DFT results

compound; space group; theory; position of the lowest-energy 4f-5d absorption band of Eu(II) [eV]; E_em(Eu²⁺, 5d→4f) [eV]
CaBeSiO4; No. 1; r2SCAN+U ΔSCF, scaled to measurement; 2.85; 2.30
paraelectric BaAl2O4; -; r2SCAN+U ΔSCF, scaled to measurement; 2.95; 2.35